{"compound": "Sc₆SnSb₅", "space_group": "C2/m, no. 12", "method": "r2SCAN+rVV10", "interband ε2 (3 eV)": 14, "interband ε2 (5 eV)": 7.3}
{"compound": "WRh₂Pd₄", "space_group": "C2/m, no. 12", "method": "r2SCAN", "interband ε2 (0.5 eV)": 150, "interband ε2 (0.75 eV)": 92, "interband ε2 (1 eV)": 75, "interband ε2 (1.25 eV)": 61, "interband ε2 (1.5 eV)": 44, "interband ε2 (2 eV)": 37}
{"compound": "HfZrBiSb", "space_group": "P6̄m2, no. 187", "method": "r2SCAN+rVV10", "interband ε2 (3 eV)": 17, "interband ε2 (5 eV)": 11}
{"compound": "LaMnAuGe2", "space_group": "I-4m2", "method": "r2SCAN", "interband ε2 (3 eV)": 15, "interband ε2 (5 eV)": 8.7}